Calculated properties

Compound & Space group & Case & Method & Remark & Result \\
\hline
intermetallic CrCo$_4$ & C2/m & neutral hydrogen interstitial ($\mathrm{H_{i}}$), 30-atom cell, Co-rich & r2SCAN meta-GGA & doubtful: the cells may be in different spin or electronic states, so their differences needn't come from the stated change & energy of formation 0.06 eV \\
MgIr4 & I4/m & - & PET-MAD-S 1.6 (machine-learned potential) & without LO-TO splitting & highest-frequency Γ mode without LO–TO splitting 324 cm^-1 \\
intermetallic VPt & P4/mmm & - & DFT (PBEsol) & - & E$_f$ -0.58 eV/atom \\
YIr3AlB & P63/mmc & - & HSE06 hybrid DFT & - & D(E) averaged from about 0.4 eV below to about 0.4 eV above E$_F$ 0.341 states/eV per atom; Voigt–Reuss–Hill shear modulus 105.4 GPa; Hill Young's modulus E$_H$ 272.6 GPa; frequency of the highest optical mode at Γ in the computed cell 566.9 cm^-1; Poisson's ratio (Voigt–Reuss–Hill average) 0.293; longitudinal sound speed in the polycrystalline material 5.285 km s⁻¹ \\